Within r2SCAN, nitrogen-doped polar orthorhombic HfO$_2$ (space group Pca2_1), N on 3.12% of anion sites, compensating V_O on 1.56% of O sites (Hf$_{32}$O$_{61}$N$_2$ supercell in its lowest-energy orientation, clamped to the -2% biaxially strained (111) plane of the polar phase) (remark: not checked against measurements) is found to have an energy relative to the polar Pca21 film of 0.0 meV per formula unit.
Within RPBE on rescaled PBEsol geometries, a free-standing 1.4 nm thick (111) film of Ni [Fm-3m] (7 atomic layers, 300 K, current along [10-1]) (remark: not checked against measurements) is found to have a ballistic conductance per width (Fermi level shifted by -0.2 eV) of 27.9 G₀/nm, a ballistic conductance per width (Fermi level shifted by -0.1 eV) of 27.8 G₀/nm, a ballistic conductance per width (Fermi level shifted by +0.1 eV) of 29.5 G₀/nm and a ballistic conductance per width (Fermi level shifted by +0.2 eV) of 27.1 G₀/nm.
Within transition-state theory on PBEsol with r²SCAN+rVV10's prefactor, a single C adatom on Mo(211) (remark: the same calculation in r2SCAN+rVV10 missed its lab check on barriers) is found to have a rate per path of hopping in the second easiest direction (25 °C) of 2.5e-07 s⁻¹, a rate per path of hopping in the second easiest direction (100 °C) of 0.0020 s⁻¹, a rate per path of hopping in the second easiest direction (250 °C) of 58 s⁻¹ and a rate per path of hopping in the second easiest direction (400 °C) of 17000 s⁻¹.
Within r2SCAN, an O atom (bonded to 2 In and 1 Ga; 3.20 Å from the defect) at an O vacancy holding one H (charge +1; as H on metal; the missing O was bonded to 1 In and 2 Ga; nearest metals Ga at 1.9 Å, Ga at 1.9 Å, In at 2.4 Å, In at 3.4 Å and Ga at 3.5 Å) in amorphous In-Ga oxide (In:Ga = 1:1) (remark: not checked against measurements; a learned potential made the glass; without the cell's charged background, about 0.2 eV higher per unit of positive charge; with the core hole its sign may differ) is found to have an initial-state O 1s binding-energy shift (relative to its element's mean in the defect-free film) of 0.21 eV and an initial-state O 1s binding-energy shift (relative to the same atom without the defect) of 0.34 eV.
gaseous MoOBr3 (name: tribromooxomolybdenum) was studied in G0W0@ωB97X-D3(BJ)//ωB97X-D3(BJ) (remark: not checked against measurements), where its binding energy of occupied level 1 (counted from the highest, with levels of like energy grouped) equals 8.8 eV, its binding energy of occupied level 2 (counted from the highest, with levels of like energy grouped) equals 10.6 eV, its binding energy of occupied level 3 (counted from the highest, with levels of like energy grouped) equals 10.9 eV, its binding energy of occupied level 4 (counted from the highest, with levels of like energy grouped) equals 11.0 eV, its binding energy of occupied level 5 (counted from the highest, with levels of like energy grouped) equals 11.2 eV and its binding energy of occupied level 6 (counted from the highest, with levels of like energy grouped) equals 11.8 eV.
An Al atom (in C2H4Al; bonded to 2 C, and to 2 O of the surface) of the adsorbed product of the step O-AlEt2* → O-Al(CH2CH2)* + C2H6 (earlier: AlEt3 monomer binds at O-H and loses Et as C2H6) on α-cristobalite SiO2(101) with 4.9 single silanols per nm² (coverage 0.61 per nm²) was studied in HSE06 ΔSCF on r²SCAN+rVV10 geometries (remark: its lab check passed, but had no case like this; its calibration, in a metal, may not carry over; the product may have lower forms), where its core-level Al 2p3/2 binding energy (from the vacuum level of the adsorbate-free surface, calibrated to one measured line) equals 79.23 eV.
Within r²SCAN+rVV10, polar orthorhombic (Pca21) HfO2 with Be on 3.12% of the cation sites and compensating vacancies on 1.56% of the O sites ((001) film at 0% biaxial strain, one quasi-random Hf31BeO63 cell, lowest unconstrained path found for polarization reversal in 32 formula units) (remark: not checked against measurements) is found to have a switching barrier of 47.9 meV per formula unit.
the reaction S(O)$_2$(OH)(OOH) + GeH(OH)$_2$(SiH$_3$) → H$_2$SO$_4$ + GeH(OH)$_2$(OSiH$_3$) in aqueous solution (un-ionized molecules at 1 M in pure water, without explicit solvation) was studied in r²SCAN-D4/SMD//B3LYP-D4 (remark: checked against only a few measurements), where its Gibbs energy of reaction at 25 °C equals -462.4 kJ/mol.
a vacant O site near the interface of SiO$_2$ on 4H-SiC (0001) and (000-1) (3.5 Å into the amorphous SiO2 from interface 1, the Si face, (0001), of 4H-SiC against SiO2, total charge 0, reaction: Si-Si + a free H atom → Si• + H-Si, or a bridge of H) was studied in LC-ωPBE (remark: one path at one site in one model; the products have a lower arrangement; not checked against measurements), where its energy of the final state relative to the neutral site alone and a free H atom equals -1.72 eV.
An O atom (in Cl2HOTi; bonded to H and Ti, and to Ti of the surface) of the adsorbed product of the step O-TiCl3* + H2O → O-TiCl2(OH)* + HCl (earlier: TiCl4 binds at O-H and loses Cl as HCl) on hydroxylated anatase TiO$_2$(001) surface (4.7 terminal OH/nm²) (adsorbed at an areal density of 0.78/nm²) was studied in r²SCAN on r²SCAN+rVV10 geometries (remark: the real surface's full reconstruction is left out; the product may have lower forms), where its adsorbate's gain of Bader electrons with the core hole (which overstates the charge transfer) equals 0.31.
An O atom (bonded to 2 In, 1 Ga and 1 Zn at 1.93 to 2.21 Å) in amorphous In-Ga-Zn oxide (In:Ga:Zn = 3:2:1) (defect-free, quenched sample 5) was studied in r2SCAN (remark: such values missed their lab check; a learned potential made the glass), where its quadrupole coupling C_Q of ¹⁷O equals 2.80 MHz and its field-gradient asymmetry η equals 0.43.
Within PBEsol on r²SCAN geometries, an extra Li atom in amorphous Ru50Ti50 (relaxed from the largest voids, mean over sites) (remark: not checked against measurements; a learned potential made the glass; some hops don't start from their lowest state) is found to have a solution energy at the easiest hop's saddle (against bulk Li) of 1.37 eV.
Within HSE06, the $\mathrm{N_{O}}$-$\mathrm{O_{N}}$ associate in sinoite (disilicon dinitride oxide) (charge +1, spin 1/2, about C1 symmetry, nucleus: N with 3 Si at 1.72 Å, 2.68 Å from the atom with the most spin) is found to have an isotropic ¹⁴N hyperfine coupling a of 8.01 MHz, an axial ¹⁴N hyperfine coupling b (A∥ = a + 2b) of 3.27 MHz, a quadrupole coupling eQVzz/h of ¹⁴N of -1.90 MHz, a field-gradient asymmetry η of 0.02, a net spin on the atom (in its Voronoi cell) of 0.057 electrons and a net s spin on the atom (in its PAW sphere) of 0.003 electrons.
Within rev-vdW-DF2, outward migration of fluorine at the Ni/Si-terminated (010) surface of NiSi (b < a < c, 1.7 F/nm², deeper (2.15–4.3 Å) to shallower (≤ 2.15 Å) most stable site) (remark: not checked against measurements; a lower route may have been missed; the saddle leads to a state with a displaced host atom; not the effective barrier, as the route passes a lower minimum that would trap the atom) is found to have an energy of the saddle point relative to the starting site (without zero-point energy) of 0.16 eV.
aqueous Al-O scission with OH⁻ as the etching species (AlF$_2$(H$_2$O)-OAl(OH)$_2$(H$_2$O) cluster for Al$_2$O$_3$) (3 additional explicit water molecules, 1 M etchant, hydrolysis) was studied in ωB97M-V/SMD//B3LYP-D4 (remark: this method missed its lab check; the change with temperature is unreliable; the metal has fewer neighbors than in many solids, so may react far more easily than its film; the metal may hold too few waters; ωB97M-V's barriers on metals are below measured ones; forms with a further bridge, which can be much lower, were left out), where its Gibbs energy barrier at 80 °C (largest rise from the reactants or any minimum reached first) equals 23.0 kJ/mol and its log10 of the Eyring rate per bond in s⁻¹ (80 °C, 1 mol/L of etchant) equals 9.5.
Within binary-encounter-Bethe (BEB) theory on G0W0 levels//ωB97X-D3(BJ), gaseous SnH2I (name: dihydridoiodotin) (remark: this method missed its lab check) is found to have a peak total electron-impact ionization cross section of 11.2 Å².